DFT results

According to TASK, tetragonal KNa₂SbO₄ (I4̄2m) has a mean electron mass of 0.71 electron masses.
According to DFT (PBEsol), tetragonal MgInAlTe₄ (I4̄) (ε_[100] = -1%, uniaxial) has a volume of 32.8 Å³ per atom.
At the r²SCAN+SOC level, trigonal BaMgHg₂Al₂ (P3̄m1) (constrained to the BaMgAu₂Al₂ lattice) shows a density of states within about 0.2 eV of the Fermi level of 0.391 states/eV per atom.
According to DFT (PBEsol), rhombohedral WRu₃Si₄ (R3) (applied [112̄0]–[11̄00] shear of +1.5%) has a lowest optical phonon at the zone centre (negative if imaginary) of 137.2 cm⁻¹.
At the DFT (PBEsol) level, rhombohedral BeCd₂ZnS₄ (R3m) shows a lowest optical phonon at the zone centre (negative if imaginary) of 33.67 cm⁻¹, a mean electronic relative permittivity of 6.095, a mean lattice thermal conductivity at 300 K of 4.194 W/(m K), a lattice thermal conductivity across the c axis at 300 K of 4.949 W/(m K), a mean lattice thermal conductivity at 300 K with a single isotope of each element of 4.329 W/(m K) and a long-wavelength refractive index (mean over directions) of 2.469.
At the DFT (PBEsol) level, triclinic CdZnSi₂Sb₃P (P1) shows a volume of 25.9 Å³ per atom.
At the r2SCAN meta-GGA level, tetragonal Co₄NiPtGa₆ (I4/mmm) (at p = 5 GPa) shows a change in volume of -2.408 %.
At the r2SCAN meta-GGA level, CuGaZn (P4/nmm) (on the lattice of CuGaAl) shows a mean distance to the nearest neighbour of 2.480 Å and a mean distance from the Zn site to its 4 nearest neighbours of 2.495 Å.